DFT results

We ran r2SCAN+U on V$_{2}$TaO$_{6}$ (space group #38) and found that its Bader volume averaged over Ta sites is 9.0 Å3, its Bader volume averaged over V sites is 7.4 Å3 and its Bader volume averaged over O sites is 12.0 Å3.
We ran DFT (r2SCAN) on Ba3InCl3F6 (space group P63/m) and found that its Bader volume averaged over Ba sites is 23.9 Å3, its Bader volume averaged over In sites is 11.4 Å3, its Bader volume averaged over Cl sites is 31.5 Å3 and its Bader volume averaged over F sites is 14.0 Å3.
We ran DFT (r2SCAN) on AlBiO$_{4}$ (space group #65) and found that its Bader volume averaged over Bi sites is 12.0 Å3, its Bader volume averaged over Al sites is 3.4 Å3 and its Bader volume averaged over O sites is 12.9 Å3.
When AlZn$_{2}$Sr (space group #62) is calculated with DFT (r2SCAN), the Bader volume averaged over Sr sites is 21.1 Å3, the Bader volume averaged over Zn sites is 22.9 Å3 and the Bader volume averaged over Al sites is 22.3 Å3.
We ran DFT (r2SCAN) on SnMgLa$_{2}$O$_{6}$ (space group #14) and found that its Bader volume averaged over La sites is 17.9 Å3, its Bader volume averaged over Mg sites is 4.5 Å3, its Bader volume averaged over Sn sites is 9.5 Å3 and its Bader volume averaged over O sites is 13.3 Å3.
We ran r2SCAN+rVV10 on Cs$_{5}$AsS$_{4}$Br$_{2}$ (space group #38) and found that its Bader volume averaged over Cs sites is 39.6 Å3, its Bader volume averaged over As sites is 14.7 Å3, its Bader volume averaged over S sites is 38.2 Å3 and its Bader volume averaged over Br sites is 44.3 Å3.
We ran DFT (r2SCAN) on BaZnSbF (space group P4/nmm) and found that its Bader volume averaged over Ba sites is 25.7 Å3, its Bader volume averaged over Zn sites is 17.1 Å3, its Bader volume averaged over Sb sites is 38.7 Å3 and its Bader volume averaged over F sites is 15.3 Å3.
When Rh$_{3}$RuNi$_{2}$ (space group #70) is calculated with DFT (r2SCAN), the Bader volume averaged over Ni sites is 10.4 Å3, the Bader volume averaged over Ru sites is 13.6 Å3 and the Bader volume averaged over Rh sites is 14.0 Å3.